Computed values

Crystal  System  Theory  Remark  Trap energy E<sub>T</sub> − E<sub>V</sub> for the +2/+1 transition, with E<sub>V</sub> of 4H-SiC [eV]  Trap energy E<sub>T</sub> − E<sub>V</sub> for the +1/0 transition, with E<sub>V</sub> of 4H-SiC [eV]
a Si vacancy near the interface of SiO2 on the polar faces of 4H-SiC (model 3)  0.6 Å into the 4H-SiC from interface 1, the Si face, (0001), of 4H-SiC against SiO2, at a site bonded to 3 C + 1 O  HISS  one site in one model; the defect moves or rebonds away from this site; includes a wider rearrangement of the stack; its rebonding leaves an atom further out short of a bond; a broken-symmetry spin state; the same calculation in HSE06 missed its lab check  1.34  2.29